DFT (r2SCAN) run on polar orthorhombic (Pca21) ZrO2 with Nd on 12.5% of the cation sites and compensating vacancies on 3.12% of the O sites, stress-free, one quasi-random Zr28Nd4O62 cell (remark: not checked against measurements; the polar phase is strongly distorted) finished: lattice constant a = 5.277 Å, unit-cell parameter b = 5.142 Å, c lattice parameter = 5.188 Å
r2SCAN+rVV10 run on SiH₃ adsorbed at the fluorinated (0001) face of α-Al₂O₃, 15.3 bridging F per square nanometre, molecular adsorption, coverage 0.73 nm⁻² finished: smallest interatomic distance between non-bonded adsorbate Si and surface F atoms = 3.58 Å, largest change in Si–H bond distance upon adsorption = 0.001 Å
DFT (r2SCAN) run on polar o-ZrO₂ co-doped on the cation sublattice with Y (9.38%) and V (9.38%), zero pressure, one Zr₂₆Y₃V₃O₆₄ SQS (remark: not checked against measurements; the polar phase is strongly distorted) finished: lattice constant a = 5.356 Å, unit-cell parameter b = 5.071 Å, c lattice parameter = 5.115 Å
RPBE run on L21 Pd₂ZrAl (remark: not checked against measurements; the phonons aren't converged; the lattice has imaginary phonons at 295 K in one or more functionals) finished: ρ₀ × λ, isotropic constant electron mean free path = 11.3 ×10⁻¹⁶ Ω m²